First-principles data

Crystal & Symmetry & System & Method & Result \\
\hline
ordered Ga0.625Al0.375As0.875Sb0.125 & Pm & - & r²SCAN & unit cell dimension a 7.022 angstrom; unit-cell parameter b 4.053 angstrom; c-axis length 13.43 angstrom \\
GaRu4 & I4/m & - & r²SCAN & unit cell dimension a 6.025 angstrom; c-axis length 3.777 angstrom; theoretical density 11.48 g cm⁻³; average nearest-neighbor distance 2.651 angstrom; average distance between Ga and its 12 nearest neighbours 2.695 angstrom \\
L12 NiFe3 & - & - & r²SCAN & unit cell dimension a 3.597 angstrom \\
La2STe2 & Cmc21 & Bi substituting for Te (10-fold site), 1 in 12 & HSE06 & unit cell dimension a 4.559 angstrom; unit-cell parameter b 17.67 angstrom; c-axis length 8.313 angstrom; average distance from the impurity site to the 10 nearest atoms 3.556 angstrom; per-atom volume change ΔV/V0 0.390 % \\